Computed values

formula & symmetry & case & method & remark & result \\
\hline
orthorhombic MgSnO$_{2}$ & Aem2 & neutral O$_\text{i}$ center, 32-atom supercell & HSE06+D3(BJ) & - & calculated ε(lowest unoccupied) − ε(highest occupied) 0.726 eV \\
HfSn3S7Se & R3m & neutral Sn interstitial, 24-atom cell & r2SCAN & - & calculated ε(lowest unoccupied) − ε(highest occupied) 0.000 eV \\
orthorhombic In$_{7}$NP$_{6}$ & Imm2 & neutral Vac$_\text{In}$ center (site 3 of 4), 28-atom supercell & HSE12 & doubtful: the moment doesn't fit the electron count, so bands are partly filled on this k-mesh & calculated ε(lowest unoccupied) − ε(highest occupied) 0.000 eV; total spin magnetic moment of the cell 2 μB; maximum local spin moment 0.857 μB \\
cubic Sr$_{2}$CoNbO$_{6}$ & Fm$\bar{3}$m & Hf$_\text{Nb}$ center, site fraction 1/4 & r2SCAN & doubtful: the cells may be in different spin or electronic states, so their differences needn't come from the stated change & calculated ε(lowest unoccupied) − ε(highest occupied) 0.000 eV \\
pyrite-type PdN$_{2}$ & - & Cu$_\text{Pd}$ center, site fraction 1/16 & r2SCAN & - & calculated ε(lowest unoccupied) − ε(highest occupied) 0.000 eV \\
TaSe2H & R3m & neutral Ta vacancy, 28-atom cell & TPSS & - & calculated ε(lowest unoccupied) − ε(highest occupied) 0.000 eV \\
trigonal In$_{5}$GaP$_{3}$Sb$_{3}$ & P3m1 & Se$_\text{Sb}$ center (site 1 of 3), site fraction 1/9 & PBEsol & - & calculated ε(lowest unoccupied) − ε(highest occupied) 0.000 eV \\
tetragonal YAuO & P4/nmm & Zr$_\text{Y}$ center, site fraction 1/8 & HSE06 & - & calculated ε(lowest unoccupied) − ε(highest occupied) 0.000 eV \\
orthorhombic MgMoO$_{4}$ & Cmcm & neutral Cu$_\text{i}$ center, 36-atom supercell & DD-r2SCANH & - & calculated ε(lowest unoccupied) − ε(highest occupied) 3.371 eV; total spin magnetic moment of the cell 1 μB; maximum local spin moment 0.509 μB \\
orthorhombic B$_{3}$Si & Imma & Cl$_\text{B}$ center (site 2 of 4), site fraction 1/48 & HSE06 & - & calculated ε(lowest unoccupied) − ε(highest occupied) 0.749 eV \\
orthorhombic ordered Cd$_{0.375}$Hg$_{0.375}$Zn$_{0.25}$Se & Cmm2 & neutral Vac$_\text{Zn}$ center (site 1 of 2), 32-atom supercell & LDA & - & calculated ε(lowest unoccupied) − ε(highest occupied) 0.000 eV \\
RaMn2O3 & C2/m & Fe substituting for Mn, 1 in 12 & HSE06 & - & calculated ε(lowest unoccupied) − ε(highest occupied) 2.097 eV; total spin magnetic moment of the cell 1 μB; maximum local spin moment 4.264 μB \\
triclinic Sn$_{2}$SiGe$_{3}$ & P1 & Bi$_\text{Ge}$ center (site 3 of 6), site fraction 1/12 & WC & - & calculated ε(lowest unoccupied) − ε(highest occupied) 0.000 eV \\
6H-Ba$_{3}$SrTa$_{2}$O$_{9}$ & - & N$_\text{O}$ center (5-fold site), site fraction 1/18 & r2SCANh & - & calculated ε(lowest unoccupied) − ε(highest occupied) 2.069 eV; total spin magnetic moment of the cell 1 μB; maximum local spin moment 0.563 μB \\
cubic Ag$_{4}$InBi & F$\bar{4}$3m & - & r2SCAN+D3(BJ) & - & calculated ε(lowest unoccupied) − ε(highest occupied) 0.000 eV \\
YbMgSn & P31m & - & HSE06 & - & calculated ε(lowest unoccupied) − ε(highest occupied) 0.153 eV \\